DFT results

According to HISS, vacant O site near the boundary between Al2O3 and GaN(0001) (1.7 Å into amorphous Al2O3 from interface 2 (N face, (000-1), of GaN), site bonded to 3 Al) (remark: one site in one model; the defect moves or rebonds away from this site; a lower structure may be missing; the same calculation in HSE06 missed its lab check) has a transition level above valence band of GaN (+2/0) of 2.66 eV.
According to HSE06 ΔSCF on r2SCAN geometries, the lithium-oxygen pair (Li_i–O_i) in diamond cubic Si (charge +1, atom: O with 2 Si at 1.65 Å and 1 Li at 1.87 Å, part of the defect) (remark: such values missed their lab check; one k-point can split like atoms by about 0.3 eV) has a core-level O 1s binding-energy shift (relative to interstitial O at charge 0) of 0.86 eV.